Crystal & Space group & System & Functional & Result \\
\hline
PbSi5N8 & R-3m & +3% biaxial strain in the (0001) plane & GFN1-xTB (tight binding) & total energy per atom referenced to zero strain 23.78 meV atom⁻¹; average in-plane stress (tensile positive) 12.44 GPa \\
NaLiS₂ & P6₃/mmc & +1.6% [11̄00] uniaxial strain, lateral dimensions fixed & PET-OMAD-S (machine-learned potential) & total energy per atom referenced to zero strain 0.777 meV atom⁻¹; σ (uniaxial, tension positive) 0.817 GPa \\
SnZnSi₂O₆ & C2/c & +1.5% (100) biaxial strain & r2SCAN meta-GGA & total energy per atom referenced to zero strain 1.911 meV atom⁻¹; average in-plane stress (tensile positive) 1.753 GPa \\
rock-salt TiN & Fm-3m & +3.6% shear strain between [110] and [001] & GFN1-xTB (tight binding) & total energy per atom referenced to zero strain 3.915 meV atom⁻¹; τ 3.745 GPa \\
TlGaSSe & P-6m2 & -2% uniaxial strain along [1-100] & PBE+D3(BJ) & total energy per atom referenced to zero strain 2.136 meV atom⁻¹; σ (uniaxial, tension positive) -1.252 GPa \\
erniggliite (Tl₂As₂SnS₆) & - & (0001) plane strained biaxially by +2.4%, remaining dimensions unchanged & PET-OMAD-S (machine-learned potential) & total energy per atom referenced to zero strain 9.064 meV atom⁻¹; average in-plane stress (tensile positive) 2.304 GPa \\
InGaN₂ & P3m1 & shear strain of +3.6% between the [0001] and [11̄00] directions & PET-OMat-S+D3(BJ) (machine-learned potential) & total energy per atom referenced to zero strain 3.458 meV atom⁻¹; τ 2.247 GPa \\
Zr₃GeO₈ & I4̄2m & (001) plane strained biaxially by +2.4%, remaining dimensions unchanged & PET-OMat-S+D3(BJ) (machine-learned potential) & total energy per atom referenced to zero strain 20.57 meV atom⁻¹; average in-plane stress (tensile positive) 11.85 GPa \\